Calculated properties

r2SCAN run on AgBS2 in I-42d, No. 122 finished: r2SCAN high-frequency relative permittivity = 7.08
Meep, on r²SCAN+U with the gap of HSE06 run on delafossite cuprous chromite finished: WGP extinction ratio at 248 nm = 32.2 dB, TM transmittance of the wire-grid polarizer at 248 nm = 45 %
r2SCAN run on PtAuInBi intermetallic in P-6m2, No. 187 finished: mean atomic volume = 22.8 Å³ per atom
r2SCAN run on K3TaNb2(BO3)6 in P-1, (0001) surface finished: surface formation energy = 0.34 J/m²
r2SCAN run on Be3SiAs2Se2 in P-4m2 finished: shear modulus = 60 GPa, Young's modulus = 144 GPa
r2SCAN run on scandium titanium boride Sc3TiB8 in Cmmm, No. 65 finished: magnetization M = 0.01 μ_B/atom
r2SCAN run on ScAl3Ti4O12 in R3 finished: mass density = 4.28 g/cc, atomisation energy per atom = 6.60 eV per atom
r²SCAN+rVV10 run on lutetium magnesium nitride LuMg2N2 in P-3m1, No. 164 finished: mass density = 5.67 g/cc, energy relative to the most stable decomposition products = 130 meV per atom, atomisation energy per atom = 4.78 eV per atom, electronic density of states at the Fermi level N(EF) = 0.13 per eV per atom